Compound & Space group & Method & Calculated energy band gap [eV] \\
\hline
Ca₃HfSnO₇ & No. 107 & MS-PBEl & 3.61 \\
Al₅N₃PAs & No. 160 & r2SCAN meta-GGA & 0.00 \\
Mg2YTaO6 & R3 & HSE06 hybrid DFT & 6.16 \\
ordered Mg₀.₆Cd₀.₄S₀.₄Te₀.₆ & No. 8 & DFT (PBEsol) & 1.16 \\